Simulation summary

Within HSE06-D3//r2SCAN+rVV10, atomic F adsorbed on Ge(110), with one H on each top Ge atom (coverage of 0.74 nm⁻²) (remark: not checked against measurements; at best metastable, as a reacted form is lower in r2SCAN+rVV10; a bond of the surface opens) is found to have a binding energy to the surface (negative if bound) of -2.62 eV and an adsorption energy relative to ½ F<sub>2</sub> of -1.85 eV. SiF<sub>4</sub> adsorbed on α-cristobalite SiO<sub>2</sub>(101) with 2.4 × 10¹⁴ OSiMe3 and 2.4 × 10¹⁴ OH per cm² (0.61 intact molecules per nm²) was studied in RPBE-D3//r2SCAN+rVV10 (remark: not checked against measurements; one of several forms of this termination; at best metastable, as a reacted form is lower in r2SCAN+rVV10), where its binding energy to the surface (negative if bound) equals -0.23 eV. Within RPBE-D3//r2SCAN+rVV10, butanal adsorbed on hydroxylated monoclinic ZrO2(-111), with 4.5 bridging OH per nm² (0.75 intact molecules per nm²) (remark: not checked against measurements; a bond of the surface opens) is found to have a binding energy to the surface (negative if bound) of -1.00 eV. MeNH2 adsorbed on bare Ru(0001) (0.99 intact molecules per nm²) was studied in rev-vdW-DF2 (remark: the same calculation in r2SCAN+rVV10 missed its lab check), where its binding energy to the surface (negative if bound) equals -1.38 eV. Within HSE06-D3//r2SCAN+rVV10, SiH<sub>3</sub>(NiPr<sub>2</sub>) on amorphous Al<sub>2</sub>O<sub>3</sub> with fluorine at 7.2 per nm² (0.90 intact molecules per nm²) (remark: not checked against measurements; one small patch, and a learned potential made the glass; the surface is metastable, as it has a lower form; a bond of the surface opens) is found to have a binding energy to the surface (negative if bound) of -1.30 eV. Within r2SCAN+rVV10, BF<sub>3</sub> on the (0001) surface of θ-TaN with a full NH layer in the positions of the next N (1.12 intact molecules per nm²) (remark: not checked against measurements; an idealized termination; a bond of the surface opens) is found to have a binding energy to the surface (negative if bound) of -0.94 eV. Within HSE06-D3//r2SCAN+rVV10, Pt(MeCp)Me3 adsorbed on bare Si0.5Ge0.5(100), with buckled dimers (p(2×2)) (0.82 intact molecules per nm²) (remark: the same calculation in r2SCAN+rVV10 missed its lab check; partly dissociated, with a bond stretched by over 18%; one random arrangement of the alloy; at best metastable, as a reacted form is lower in r2SCAN+rVV10) is found to have a binding energy to the surface (negative if bound) of -2.13 eV. Within rev-vdW-DF2, SiI<sub>4</sub>* on Si-terminated C54-TiSi<sub>2</sub>(111) (remark: this method missed its lab check) is found to have a ΔE<sub>ads</sub> (negative for stable adsorption) of -0.80 eV and a formation energy referenced to gas-phase HI, SiH<sub>4</sub> and H<sub>2</sub> of -3.46 eV. Within r2SCAN+rVV10, Si(100)-(2×1) with one H on each dimer atom and adsorbed C<sub>2</sub>H<sub>6</sub> (0.85 intact molecules per nm²) (remark: not checked against measurements) is found to have a binding energy to the surface (negative if bound) of -0.18 eV. Within RPBE-D3//r2SCAN+rVV10, W(NtBu)2(NMe2)2 adsorbed on β-Si3N4(0001) with 6.0 F and 6.0 NH per nm² (0.67 intact molecules per nm²) (remark: not checked against measurements) is found to have a binding energy to the surface (negative if bound) of -0.74 eV. Within RPBE//rev-vdW-DF2, H<sub>2</sub>O surface species on a TaSi<sub>2</sub>(10-12) slab with silicon termination (remark: the same calculation in rev-vdW-DF2 missed its lab check) is found to have a ΔE<sub>ads</sub> (negative for stable adsorption) of -0.06 eV. Within r2SCAN+rVV10, atomic N adsorbed on GaN(0001), with OH on three in four of the top Ga atoms and H2O on the rest (coverage 0.95 per nm²) (remark: not checked against measurements; the slab has an unscreened polarization field; the surface is metastable, as it has a lower form; at best metastable, as a reacted form is lower in r2SCAN+rVV10; a bond of the surface opens) is found to have a binding energy to the surface (negative if bound) of -1.07 eV and an adsorption energy relative to ½ N<sub>2</sub> of 3.72 eV. Within RPBE-D3//r2SCAN+rVV10, pyridine adsorbed on bare rutile TiO2(110) (0.87 intact molecules per nm²) (remark: depends on the slab's thickness) is found to have a binding energy to the surface (negative if bound) of -1.35 eV. SiF3I adsorbed on Mo/Si-terminated tetragonal MoSi2(110) was studied in optB88-vdW//rev-vdW-DF2 (remark: the same calculation in rev-vdW-DF2 missed its lab check), where its ΔE<sub>ads</sub> (negative for stable adsorption) equals -0.84 eV and its energy of formation from HF(g), SiH<sub>4</sub>(g), HI(g) and H<sub>2</sub>(g) equals -5.44 eV. atomic O adsorbed on bare diamond(100), with symmetric dimers (2×1) (coverage of 0.99 nm⁻²) was studied in rev-vdW-DF2//r2SCAN+rVV10 (remark: the same calculation in r2SCAN+rVV10 missed its lab check), where its binding energy to the surface (negative if bound) equals -5.26 eV and its adsorption energy relative to ½ O<sub>2</sub> equals -2.18 eV. Mo(C6H6)2 adsorbed on bare α-MoO3(010) (coverage 0.77 per nm², intact) was studied in RPBE-D3//r2SCAN+rVV10 (remark: not checked against measurements; its spin isn't that in which it was relaxed; the gap nearly closes, so it's sensitive to the cell and method; at best metastable, as a reacted form is lower in r2SCAN+rVV10), where its binding energy to the surface (negative if bound) equals -1.92 eV. Within HSE06-D3//r2SCAN+rVV10, NiCp2 adsorbed on hydroxylated monoclinic HfO2(-111), with 2.3 terminal OH and 2.3 bridging OH per nm² (coverage 0.76 per nm², intact) (remark: not checked against measurements) is found to have a binding energy to the surface (negative if bound) of -0.97 eV. Within rev-vdW-DF2, CH3CH(CH3)CH3 adsorbed on Al/Co-terminated CoAl(110) (remark: this method missed its lab check) is found to have a ΔE<sub>ads</sub> (negative for stable adsorption) of -0.47 eV and a ΔE<sub>form</sub> (ref. CH<sub>4</sub>(g) and H<sub>2</sub>(g)) of 1.42 eV. CO<sub>2</sub> on Mo(110) with 7.1 preadsorbed CO per nm² (cell cross-section 1.12 nm^2) was studied in optB88-vdW//rev-vdW-DF2 (remark: the same calculation in rev-vdW-DF2 missed its lab check on clean surfaces), where its ΔE<sub>ads</sub> (negative for stable adsorption) equals -1.06 eV and its weakening of adsorption relative to the clean surface (positive if weaker) equals 0.48 eV. Within rev-vdW-DF2, SiCl<sub>2</sub> adspecies on the Si-terminated (011) surface of IrSi (cell axes b < a < c) (remark: this method missed its lab check; some starts fell apart, so it may be short-lived) is found to have a ΔE<sub>ads</sub> (negative for stable adsorption) of -3.03 eV and a formation energy referenced to gas-phase HCl, SiH<sub>4</sub> and H<sub>2</sub> of -3.23 eV. EtOH adsorbed on bare amorphous InGaZnO4 (coverage 0.86 per nm², intact) was studied in RPBE-D3//r2SCAN+rVV10 (remark: not checked against measurements; one small patch, and a learned potential made the glass), where its binding energy to the surface (negative if bound) equals -1.45 eV. Within RPBE//rev-vdW-DF2, Al(C<sub>2</sub>H<sub>5</sub>)<sub>2</sub>Cl* on Al/Rh-terminated RhAl(110) (remark: the same calculation in rev-vdW-DF2 missed its lab check) is found to have a ΔE<sub>ads</sub> (negative for stable adsorption) of -0.45 eV and a reaction energy to form it from solid aluminum and gaseous CH<sub>4</sub>, HCl and H<sub>2</sub> of 1.69 eV. SF<sub>6</sub> on the bare AlN(10-10) surface (1.08 intact molecules per nm²) was studied in r2SCAN+rVV10 (remark: not checked against measurements; at best metastable, as a reacted form is lower in r2SCAN+rVV10), where its binding energy to the surface (negative if bound) equals -0.42 eV. H2S adsorbed on bare tetragonal W2N(001), of the β-Mo2N type (coverage 0.68 per nm², intact) was studied in RPBE (remark: the same calculation in r2SCAN+rVV10 missed its lab check; the clean slab may have lower forms; the surface is metastable, as it has a lower form; at best metastable, as a reacted form is lower in r2SCAN+rVV10; a bond of the surface opens), where its binding energy to the surface (negative if bound) equals -0.48 eV. MoF<sub>6</sub>(ads) on TiN(111) with oxygen termination (1 ML, next nitrogen sites) and an H:O ratio of 1:3 in the terminating layer, H being bound to O (1.08 intact molecules per nm²) was studied in r2SCAN+rVV10 (remark: not checked against measurements; an idealized termination; a bond of the surface opens), where its binding energy to the surface (negative if bound) equals -2.12 eV. cyclopentadiene adsorbed on Al/Ni-terminated NiAl(110) was studied in rev-vdW-DF2 (remark: this method missed its lab check), where its ΔE<sub>ads</sub> (negative for stable adsorption) equals -0.67 eV and its ΔE<sub>form</sub> (ref. CH<sub>4</sub>(g) and H<sub>2</sub>(g)) equals 5.33 eV. Within ωB97M-V//r2SCAN+rVV10, SiH3(NMe2) adsorbed on hydroxylated wurtzite ZnO(10-10), with 3.0 terminal OH, 3.0 bridging OH and 3.0 H2O per nm² (0.75 intact molecules per nm²) (remark: not checked against measurements; at best metastable, as a reacted form is lower in r2SCAN+rVV10) is found to have a binding energy to the surface (negative if bound) of -0.57 eV. Within HSE06-D3//r2SCAN+rVV10, SiCl4 adsorbed on 4H-SiC(0001), with one OH on each top Si atom (coverage 1.02 per nm², intact) (remark: not checked against measurements; an idealized termination) is found to have a binding energy to the surface (negative if bound) of -0.44 eV. Ru(EtCp)2 adsorbed on bare Ta(110) (0.81 intact molecules per nm²) was studied in r2SCAN+rVV10 (remark: this method missed its lab check; partly dissociated, with a bond stretched by over 18%; at best metastable, as a reacted form is lower in r2SCAN+rVV10), where its binding energy to the surface (negative if bound) equals -3.39 eV. phenol adsorbed on Ir(111), with a quarter layer of O in fcc hollows (2×2) (0.98 intact molecules per nm²) was studied in r2SCAN+rVV10 (remark: not checked against measurements; a bond of the surface opens), where its binding energy to the surface (negative if bound) equals -2.03 eV. Within HSE06-D3//r2SCAN+rVV10, H<sub>2</sub>O adsorbate on a bare β-Ga<sub>2</sub>O<sub>3</sub>(010) slab (0.73 intact molecules per nm²) (remark: the surface is metastable, as it has a lower form) is found to have a binding energy to the surface (negative if bound) of -1.65 eV. NF3 adsorbed on hydroxylated hexagonal La2O3(0001), with 10.0 OH per nm² (coverage 0.83 per nm², intact) was studied in HSE06-D3//r2SCAN+rVV10 (remark: not checked against measurements; one of several forms of this termination; the surface is metastable, as it has a lower form; at best metastable, as a reacted form is lower in r2SCAN+rVV10), where its binding energy to the surface (negative if bound) equals -0.21 eV.